Simulation summary

Mo_Ni substitutional defect at the NiAl(110)/Ru(0001) coincidence-lattice interface, 0.93 nm² of interface per solute atom, supercell with 8:15 surface cells, rotation angle 30°, in-plane strains in Ru of -0.2% and -2.2% by PBEsol (remark: the same calculation in r2SCAN missed its lab check; an idealized interface, with no sites tried inside the Ru; the conductor would break within itself first) => Rice-Wang change in cleavage work per impurity atom (negative when embrittling), impurity left on the Ru side of the cleaved interface 1.15 eV
an extra Sn atom in amorphous W39Si23N38, relaxed from the largest voids, mean over sites by RPBE on r²SCAN geometries (remark: the same calculation in r2SCAN missed its lab check; a learned potential made the glass; an estimate, as the glass settled further at some sites; other atoms move most in some hops; the glass settled further at some sites; single hops understate the barrier to diffusion) => E_sol(TS) of the lowest-barrier hop, ref. bulk Sn 3.50 eV
one F atom replacing one O atom in amorphous In-Ga-Zn oxide (In:Ga:Zn atomic ratio 1:4:1), on a fourfold-coordinated O site with Ga (1.82, 2.03, 2.18 Å) and In (2.34 Å) neighbors in the pristine host by HSE06 (relaxed in HSE06) (remark: a learned potential made the glass; not checked against measurements; one site in one model) => trap depth E_c − E_t (+1/-1) -0.19 eV
low-cristobalite SiO2(101) (single-silanol coverage: 4.9 nm⁻²), band of the O-H stretch of weakly hydrogen-bonded OH bonded to Si (one mode per cell) at the reacting site after the step O-SiMe3* + GaMe3 → O-GaMe2* + SiMe4 (earlier: SiMe3(NMe2) binds at O-H and loses NMe2 as HNMe2), cell area 1.6 nm² by PBEsol (remark: not checked against measurements; the product may have lower forms; rough, from few k-points) => sum of the two in-plane components of the infrared intensity per cell 15 km/mol
H2(ads) → 2 H(ads) on Al/Ni-terminated NiAl(110), I precoverage 7.5 nm⁻², surface cell area 0.94 nm² by rev-vdW-DF2 (remark: getting through the layer probably has a higher barrier) => r‡(H–H), breaking bond 1.29 Å, TS imaginary mode frequency with a frozen slab (absolute value) 790 cm⁻¹, net adsorbate charge at the transition state from Bader analysis -0.32 e, ZPE correction to the forward barrier 0.01 eV
oxidation by aqueous peracetic acid plus HF of the Si-Si back bond of SiH(OH)-Si on an edge of an H-capped Si10 cluster ((100) model), +3 explicit H2O, [preassociated etchant] = 1 M, stepwise oxidation by PBE0-D3(BJ)/SMD//B3LYP-D4 (remark: this method missed its lab check) => ΔG‡(25 °C, largest rise from reactants or any earlier minimum) 70.9 kJ mol⁻¹, log10 of the per-bond transition state theory rate in s⁻¹ at 25 °C with 1 M preformed etchant complex 0.4
Au adatom on Ru(10-10) by PBEsol (remark: the same calculation in r2SCAN+rVV10 missed its lab check on metal adatoms) => adatom adsorption energy E_ads (gas-phase atom as zero, negative if bound) -3.989 eV
SiO2 on the polar faces of 4H-SiC, Si atom (bonded to 3 C at 1.85 to 1.88 Å; 2.0 Å from the defect's centre; 3.2 Å into the 4H-SiC from the interface at the Si face (0001) of 4H-SiC) at a C vacancy (charge +2; 3.8 Å into the 4H-SiC from the interface at the Si face (0001) of 4H-SiC) in a stack by r²SCAN ΔSCF on HSE06 geometries (remark: atoms' shifts narrowly missed their lab check; one small model of the interface; the frozen core made Si's shifts 12% too large in test molecules) => Si 2p CLS vs. the mean BE inside defect-free 4H-SiC 1.02 eV
sphalerite-structure GaN:(Sr,Sn) with 12.5 at.% Sr and 12.5 at.% Sn relative to all cations, σ = 0, single SQS configuration, Ga36Sr6Sn6N48 by PBEsol (remark: the same calculation in HSE06 missed its lab check) => theoretical energy band gap (counting any defect levels) 0.30 eV
amorphous phase of In-Ga-Zn-O with 4:1:1 cation stoichiometry, O atom (bonded to 3 In and 1 Ga at 1.88 to 2.57 Å), pristine structure from quench run 5 by r²SCAN with semicore states (remark: such values missed their lab check; a learned potential made the glass) => ¹⁷O quadrupole coupling constant (C_Q) -3.17 MHz
amorphous Ga-Zn mixed oxide with a molar Ga-to-Zn ratio of 2:1, O atom (bonded to 3 Ga and 1 Zn; 3.40 Å from the defect) at an O vacancy (charge +2; the missing O was bonded to 2 Ga and 2 Zn; nearest metals Ga at 2.2 Å, Zn at 2.4 Å, Ga at 2.4 Å, Zn at 2.7 Å and Zn at 2.8 Å) by r2SCAN (remark: not checked against measurements; a learned potential made the glass; without the cell's charged background, about 0.2 eV higher per unit of positive charge; with the core hole its sign may differ) => ΔE_B(O 1s, initial state) with respect to the pristine-film O average 0.00 eV, O 1s BE shift (initial state only, same atom, defective minus pristine) 0.16 eV
HCOOH adsorbed on Rh(111) precovered with 1.9 (MeCp) per nm², 1.57 nm² cell by optB88-vdW//rev-vdW-DF2 (remark: the same calculation in rev-vdW-DF2 missed its lab check on clean surfaces; an adsorbed state may be short-lived; the clean surface's cell may differ in width) => change in adsorption energy relative to the clean surface (positive = weaker binding) 0.08 eV
excess oxygen atom in a-Ti47N33O20, ZPE-uncorrected, 1.79, 2.11 and 2.13 Å from nearby titanium atoms, at the highest TS of one cell's lowest-barrier percolating path by RPBE on rescaled r²SCAN geometries (remark: not checked against measurements; exchange with the host's own atoms wasn't searched, and may be easier; for H in metallic glasses such barriers are mostly above the measured ones; a learned potential made the glass) => permeability activation energy E_Φ per atom referenced to ³O2(g) -1.40 eV, activation energy for diffusion 2.75 eV
antipolar orthorhombic (Pbca) HfO2 with Al on 6.25% of the cation sites and Nb on 6.25% of the cation sites, clamped to the polar phase's (001) plane at 0% biaxial strain, in its own lowest orientation, one quasi-random Hf28Al2Nb2O64 cell by r²SCAN+rVV10 (remark: not checked against measurements) => energy above the polar Pca2_1 film 7.8 meV per formula unit
Ge4SeS3 (space group P-1), substitutional Si impurity at the S site (Si_S), ordered alloy, 2i site 3-fold coordinated by Ge, average bond length 2.44 Å, elemental reservoirs by rev-vdW-DF2 with HSE06 band edges (remark: not checked against measurements) => formation energy with the Fermi level at midgap 2.40 eV, equilibrium charge state for a mid-gap Fermi level -2 e
MnCl2(10-14), reaction Mn* + 2 Cl* + 2 SMe2(g) → Mn vacancy + MnCl2(SMe2)2(g) at a top Mn atom (originally bonded to 5 Cl), 1.58 nm² cell by rev-vdW-DF2//r²SCAN+rVV10 (remark: not checked against measurements) => ΔE_rxn per atom removed (overall reaction) 0.60 eV
the gas-phase dissociation Mg(OH)(Me-amd) → Mg(Me-amd) + OH, Me-amd: N,N'-dimethylacetamidinato by PBE0-D3(BJ)//ωB97X-D3(BJ) (remark: not checked against measurements) => BDE(0 K) 4.65 eV
amorphous Zn2SiO4, reaction Si-O + H2 → Si-H + H-O of one molecule with one Si-O bond, at one 1.61 Å bond picked as typical, with the attacked Si bonded to 4 O, and the leaving O to 1 Si and 2 Zn at angles of 118° and 148° to the bond, in the product by r²SCAN+rVV10 (remark: a learned potential made the glass; reducing the cations instead may be far more favourable; the attacked bond doesn't fully break) => distance between the attacked Si and the leaving O 1.88 Å, interatomic distance from the attacked Si center to the attacking H of the reacting molecule 1.50 Å, H···H distance (attacking atom of the molecule to transferred atom) 3.08 Å, d(O_leaving–H_transferred) 0.98 Å
vitreous SrTiO3, reaction Ti-O + H2 → Ti-H + H-O of one molecule with one Ti-O bond, at one 1.79 Å bond between the attacked Ti (bonded to 5 O) and the leaving O (bonded to 1 Ti and 3 Sr, at 108°, 119° and 131° to the bond), selected for its low transition state by rev-vdW-DF2 on r²SCAN+rVV10 geometries (remark: not checked against measurements; a learned potential made the glass; other bonds change too; the search is unsure in glasses with a metal) => ΔE(free molecule + empty glass → pre-reaction complex) 0.39 eV
zircon (ZrSiO4), silicon–oxygen divacancy (V_Si–V_O), charge -1, spin 1/2, about C1 symmetry, nucleus: Zr with 8 O at 1.92 to 2.38 Å, 4.51 Å from the atom with the most spin by HSE06 (remark: this charge is never the stable one; the isotropic part is numerically unsure by about 3 MHz; the isotropic part lacks core polarization) => isotropic ⁹¹Zr HFCC -3.89 MHz
Si–O bond cleavage in Si(GeH3)3-OH (a cluster model of SiGe) by HF together with H3O⁺ in aqueous solution, reactants plus 3 explicit H2O, preformed etchant complex conc. 1 M, associative mechanism by ωB97M-V/C-PCM//B3LYP-D4 (remark: this method missed its lab check; rough, as its top isn't a saddle) => ΔG‡(25 °C, largest rise from reactants or any earlier minimum) 68.0 kJ mol⁻¹, log10 of the per-bond transition state theory rate in s⁻¹ at 25 °C with 1 M preformed etchant complex 0.9
threefold-coordinated N with a dangling bond (bonded to three Ga) near the Al2SiO5/GaN(0001) interface, 1.1 Å into the GaN from interface 2, the N face, (000-1), of GaN against Al2SiO5, total charge +1, reaction: among the atoms of N-H + H on an anion, a step that breaks N-H and O-H and forms N-H and O-H by HSE06 (remark: one path at one site in one model; not checked against measurements) => energy of the final state with respect to the bare neutral dangling bond, a free H2 molecule and a hole at the GaN valence band maximum -4.35 eV
reaction of Si(OH)2F-OH with OH⁻ in water that cleaves its Si-O bond, explicit solvation by 3 further H2O, 1 mol dm⁻³ etchant, by an associative mechanism by ωB97M-V/SMD//B3LYP-D4 (remark: this method missed its lab check) => gas-phase ΔE_el part of the activation Gibbs energy at 25 °C 65.9 kJ mol⁻¹, solvation part of ΔG_act (continuum model, T = 25 °C) -19.7 kJ mol⁻¹, ΔZPE term of the free-energy barrier ΔG‡ at 25 °C -3.5 kJ mol⁻¹, thermal enthalpy term in the activation free energy at 25 °C -4.8 kJ mol⁻¹, entropic barrier −TΔS‡ at 25 °C 11.6 kJ mol⁻¹
bond-breaking step that turns adsorbed CH3C(CH)NH2 into adsorbed CH3C(C)NH2 plus hydrogen adatom on Co/Si-terminated CoSi2(110) by harmonic transition-state theory on r²SCAN+rVV10//rev-vdW-DF2 (remark: the same calculation in rev-vdW-DF2 missed its lab check on barriers) => lg(k_fwd/s⁻¹) at 200 °C -0.1, lg(k_fwd/s⁻¹) at 300 °C 2.6, lg(k_fwd/s⁻¹) at 400 °C 4.5, log₁₀(k_−1/s⁻¹), reverse step, per site with θ = 1 for each reacting adsorbate, T = 300 °C 5.0